Computed values

crystal	space group	measured	method	result
Nb4SiSb2	No. 140	-	r²SCAN	shear modulus of elasticity 81.6 GPa; elastic modulus (E) 203 GPa; Poisson coefficient 0.24; theoretical density 7.95 g/cm3; bulk modulus 129 GPa; universal anisotropy index A^U 0.15
Na2BaZnSb2	No. 26	-	r2SCAN+rVV10	convex hull distance ΔE_hull 33 meV/atom; cohesive energy 2.67 eV atom⁻¹; theoretical density 4.64 g/cm3; formation energy with SOC -0.710 eV atom⁻¹
Ga2SbP	No. 115	-	r2SCAN+rVV10	average QTAIM charge of Ga 0.64 e; average QTAIM charge of Sb -0.41 e; average QTAIM charge of P -0.86 e
Hf2FeZn	No. 123	-	r²SCAN	formation energy -0.21 eV atom⁻¹
Nb8Ni2PdSb4	No. 121	-	r²SCAN	resistivity–mean free path product along the worst axis 34.8 ×10⁻¹⁶ Ω m²
Ba3NpN4	No. 31	-	HSE	theoretical band gap 1.59 eV
LaPS4	No. 11	-	r2SCAN+rVV10 shifted to the HSE06 gap	theoretical absorption onset relative to the band gap 0.69 eV; direct absorption onset at α = 10 μm⁻¹ 3.81 eV; absorption coefficient at 589 nm from direct transitions 0.00 per μm; η_max of an ideal 0.5 μm thick solar cell (direct transitions only) 5.1 %
Co4GeB	No. 62	-	r²SCAN	max. atomic-sphere spin moment ms 1.46 Bohr magnetons; avg. spin splitting (VBM − 1 eV to VBM) 0.015 eV; mean spin-splitting energy over the first 1 eV of the unoccupied bands 0.022 eV; largest transport spin polarization 14 %; altermagnetic stabilisation energy, min E_other − min EAM 2.4 meV per magnetic atom
La2Au2Al3	No. 12	-	r²SCAN	NN Au–Al separation 2.68 angstrom; dNN(Al–Al) 2.69 angstrom; NN La–Au separation 3.17 angstrom
Mg7Al22O40	Cm	-	r²SCAN	Al 3p PDOS per atom integrated over occupied states 0.7; occupied Al 3p band center relative to the valence band maximum -4.48 eV; O 2p PDOS per atom integrated over occupied states 5.2; occupied O 2p band center relative to the valence band maximum -3.31 eV
gamma-PbGe4O9	-	-	HSE	theoretical smallest direct gap 5.41 eV; theoretical band gap in the presence of spin-orbit coupling 4.91 eV; theoretical spin-orbit-corrected direct band-gap energy 5.04 eV
chalcopyrite CuInSe2	No. 122	band gap 1.04 eV (298 K), band gap 1.0 eV (chalcopyrite, 298 K)	HSE	theoretical smallest direct gap 0.75 eV; theoretical band gap in the presence of spin-orbit coupling 0.67 eV; theoretical spin-orbit-corrected direct band-gap energy 0.67 eV
Cs2KCrH6	No. 225	-	r2SCAN shifted to the HSE06 gap	static index of refraction (electronic only) 1.74; high-frequency relative permittivity 3.03; refractive index n (λ = 589 nm) 1.78; Abbe number 30; direct absorption onset at α = 1 μm⁻¹ 5.36 eV; theoretical absorption onset relative to the band gap 0.54 eV
LaPdGeP	No. 129	-	r²SCAN	ωp 3.75 eV; root mean square (RMS) electron velocity on the Fermi surface 5.21 ×10⁵ m/s; ρ0 × λ 18.7 ×10⁻¹⁶ Ω m²; ωp,min 2.14 eV; maximum plasma frequency 4.34 eV; best-axis ρλ 14.0 ×10⁻¹⁶ Ω m²
Ca2HoSbO6	R3	-	r2SCAN shifted to the HSE06 gap	static index of refraction (electronic only) 1.86; high-frequency relative permittivity 3.45; refractive index n (λ = 589 nm) 1.89; optical anisotropy Δn in the long-wavelength limit 0.025; 589 nm birefringence 0.026; Abbe number 46
Ca3CdCl8	No. 166	-	HSE	theoretical smallest direct gap 5.21 eV; theoretical band gap in the presence of spin-orbit coupling 5.20 eV
MnTa4Se8	No. 194	-	r²SCAN	formation energy -0.97 eV atom⁻¹
Hf6BBi2	No. 189	-	r²SCAN	resistivity–mean free path product along the worst axis 151 ×10⁻¹⁶ Ω m²
VIr2Zn	P4/mmm	-	r²SCAN	optical absorption per unit volume of a small spherical particle in water between 400 and 700 nm 11 μm²/μm³; optical absorption per unit volume of a small spherical particle in water between 700 and 1350 nm 4.2 μm²/μm³
Pt2SnTe3	No. 164	-	r2SCAN+rVV10	average QTAIM charge of Pt -0.62 e; average QTAIM charge of Sn 0.72 e; average QTAIM charge of Te 0.18 e
Ti5C4O	No. 71	-	r²SCAN	average interband ε₂ between 800 and 2500 nm 21
Sc3RuGa3Si2	No. 189	-	r²SCAN	imaginary dielectric function ε2 (interband only) at 0.5 eV 18; imaginary dielectric function ε2 (interband only) at 0.75 eV 24; imaginary dielectric function ε2 (interband only) at 1 eV 28; imaginary dielectric function ε2 (interband only) at 1.25 eV 21; imaginary dielectric function ε2 (interband only) at 1.5 eV 19; imaginary dielectric function ε2 (interband only) at 2 eV 18
CuNiTeO6	No. 102	-	r2SCAN+U	μ_Cu 0.99 Bohr magnetons; μ_Ni -1.03 Bohr magnetons
Ti2PdPt	No. 65	-	r²SCAN	volume scaling exponent of the magnetic moment 0.89; bulk modulus 187 GPa
LiHfAl6	No. 123	-	r²SCAN	imaginary dielectric function ε2 (interband only) at 3 eV 22; imaginary dielectric function ε2 (interband only) at 5 eV 6.5
Tl2HgSiF6	No. 12	-	r²SCAN	convex hull distance ΔE_hull 35 meV/atom; cohesive energy 4.01 eV atom⁻¹; theoretical density 6.90 g/cm3; formation energy with SOC -2.502 eV atom⁻¹
Cd2PCl2	No. 14	-	r2SCAN shifted to the HSE06 gap	theoretical absorption onset relative to the band gap 0.83 eV; direct absorption onset at α = 10 μm⁻¹ 3.52 eV; absorption coefficient at 589 nm from direct transitions 0.00 per μm; η_max of an ideal 0.5 μm thick solar cell (direct transitions only) 4.7 %
Sc6CoIr5	No. 65	-	r²SCAN	ωp 3.44 eV; root mean square (RMS) electron velocity on the Fermi surface 6.22 ×10⁵ m/s; ρ0 × λ 27.8 ×10⁻¹⁶ Ω m²; ωp,min 3.39 eV; maximum plasma frequency 3.52 eV; best-axis ρλ 26.9 ×10⁻¹⁶ Ω m²
Mn3Pd5	No. 123	-	r²SCAN	resistivity–mean free path product along the worst axis 31.2 ×10⁻¹⁶ Ω m²
Lu2Ru3Si5	No. 128	-	r²SCAN	density of electronic states at εF 0.22 per eV per atom
Na2RuNbO6	P21/c	-	HSE	theoretical band gap 1.18 eV
NaCd2OsO6	No. 14	-	r²SCAN	electric field gradient Vzz at Na -1.18 ×10²¹ V/m²; sodium electric field gradient (EFG) asymmetry parameter 0.91; Na NQCC (absolute value) 2.96 MHz; highest NQR transition frequency for Na 1.67 MHz; electric field gradient Vzz at Cd -9.38 ×10²¹ V/m²; cadmium electric field gradient (EFG) asymmetry parameter 0.29